| Crystal | Symmetry | Case | Functional | Remark | Result |
|---|---|---|---|---|---|
| Ti2CdN | Cmcm | - | DFT (PBEsol) | - | ΔE$_{f}$ -1.09 eV atom⁻¹ |
| Rb$_{4}$IBr$_{3}$F$_{4}$ | Amm2 | - | AM05 | - | electron band mass 1.08 m0 |
| Sc2MoAl2Ga | C2/m | - | PET-OMAD-S (machine-learned potential) | - | ΔE$_{f}$ -0.44 eV atom⁻¹ |
| calcium lanthanum telluride CaLa$_{2}$Te$_{3}$ | P$\bar{3}$m1 | - | hybrid DFT (HSE06) | - | V/N 33.4 Å³/atom |
| ZnGeTeO$_{6}$ | P312 | - | AK13 | - | mean electronic dielectric constant ε$_{∞}$ 3.658; long-wavelength index of refraction (isotropic average) 1.913; Δn (n$_{e}$ − n$_{o}$) -0.166 |
| Ca$_{2}$CN$_{2}$BrI | Cm | - | DFT (PBEsol) | - | ε$_{s}$ 7.8 |
| MgCd2HgSe4 | I-42m | - | PET-MAD-S 1.6 (machine-learned potential) | - | compression modulus 47 GPa |
| Ba3Mg2As4 | C2/m | at 4.5 GPa | r²SCAN0 | - | theoretical band gap E$_{g}$ 0.31 eV |
| ordered Rb$_{0.5}$K$_{2.5}$P | P3m1 | - | DFT-LDA | without LO-TO splitting | highest-frequency Γ mode without LO–TO splitting 177 cm-1 |
| La3Y3Hg3Mg2Al | Imm2 | - | hybrid DFT (HSE06) | - | ΔE$_{f}$ -0.42 eV atom⁻¹ |
| Cu$_{4}$S$_{3}$O | I$\bar{4}$2m | 5 GPa | DFT (r2SCAN) | - | V/N 14.9 Å³/atom |
| CoCu | P63/mmc | - | PBEsol+DMFT | - | theoretical band gap E$_{g}$ 0.00 eV |
| zirconium molybdenum gallium carbide ZrMo$_{3}$Ga$_{2}$C$_{2}$ | P3m1 | - | SevenNet-l3i5 (machine-learned potential) | - | V/N 14.3 Å³/atom |
| ordered Sn$_{0.625}$Ge$_{0.375}$ | P1 | - | DFT-LDA | doubtful: it includes the strain energy of another functional's geometry | ΔE$_{f}$ 0.09 eV atom⁻¹ |
| MgMn2O8 | P-3m1 | - | mTASK | doubtful | m$_{h}$* (harmonic average over directions) 2.809 m0 |
| intermetallic Ti$_{3}$WCo$_{2}$ | P4/mmm | - | DFT (r2SCAN) | - | cell length a 3.043 Å; c lattice constant 9.035 Å; crystal density 8.841 g/cm^3; average nearest-neighbor distance ⟨d$_{NN}$⟩ 2.607 Å; mean W–neighbor distance (8 nearest neighbors) 2.677 Å |